[MoO2(C2HO4)2(C2O4)]2− in water (distorted octahedral, singlet, ligand bound by 4 carboxyl O, protonated at carboxyl O ×2; ligand, in any protonation state: oxalate) was studied in B3LYP-D4/C-PCM with no outer waters, where its shortest distance from Mo to a coordinated carboxyl O atom equals 1.997 angstrom, its longest Mo–O(carboxyl) bond length equals 2.249 angstrom, its shortest oxo–Mo bond length equals 1.694 angstrom and its longest bond length from Mo to oxo equals 1.702 angstrom.